Simulation summary

MnPt2Al [Cmmm], +2% biaxial strain in the (010) plane
functional: rVV10
remark: not the ground state
net magnetization: 1.1 μ_B/atom

C18H10Cl2O2Se2 [P-1]
functional: r2SCAN+rVV10
hole eff. mass (directional harmonic avg.): 5.683 m_e

PbMnZnF6 [P312]
functional: DFT-HSE06
computed bandgap energy: 4.5 eV

In3Te2S2 [C2/m], on the lattice of Y3Te2S2
functional: N12
DOS within ~0.2 eV of E_F: 0.271 states/eV per atom

Nb2FeCo2 [Immm]
functional: SevenNet-l3i5 (machine-learned potential)
remark: without LO-TO splitting
highest phonon wavenumber at q = 0 (without LO–TO splitting): 339 cm⁻¹

AuCN [P6mm]
functional: rev-vdW-DF2
strong-absorption edge at α = 10 × 10⁴ cm⁻¹: 1.744 eV
R at 589 nm: 24.95 %
index of refraction n for 589 nm light: 2.837
optical constant k at λ = 589 nm: 0.632
index of refraction n for 193 nm light: 1.871
optical constant k at λ = 193 nm: 1.532

BaSr2Mg3O6 [C2], +4.5% shear strain between [100] and [010]
functional: HSE12s
computed bandgap energy: 4.9 eV

LaFe4Al8 [I4/mmm], -2.25% biaxial strain in the (001) plane
functional: DFT-PBEsol
DOS within ~0.4 eV of E_F: 0.632 states/eV per atom
near-E_F spin polarization: -28.62 %
maximum atom-resolved spin moment: 1.380 Bohr magnetons
magnetocrystalline anisotropy energy E_MCA (positive favors an easy axis): -0.091 meV/atom
K_MCA (> 0 for an easy axis): -1.031 MJ/m³
local orbital moment on the most magnetic species: 0.046 Bohr magnetons